{"compound": "ordered MoVS₀.₅Te₃.₅", "space_group": "P3m1, #156", "system": "-0.5% uniaxial strain along [0001]", "method": "TASK", "DOS near E_F (about ±0.4 eV) [states/eV per atom]": 0.312, "spin polarisation in the vicinity of the Fermi level [%]": 25.78, "maximum site-projected spin moment [μB]": 1.627}
{"compound": "BaZn₃Si", "space_group": "P4/nmm, #129", "method": "r²SCAN+rVV10", "ΔE_f [eV atom⁻¹]": -0.18}
{"compound": "ordered Hf₃Al₀.₅Ga₀.₅N", "space_group": "Amm2, #38", "system": "+1.6% uniaxial strain along [001]", "method": "BEEF-vdW", "DOS near E_F (about ±0.2 eV) [states/eV per atom]": 0.495, "E_strain [meV/atom]": 2.160, "stress along the uniaxial loading direction (positive for tension) [GPa]": 2.576}
{"compound": "ordered SnHgSe₀.₅Te₁.₅", "space_group": "C2/m, #12", "method": "PET-MAD-S 1.6 (machine-learned potential)", "cell volume per atom [Å^3/atom]": 29.2}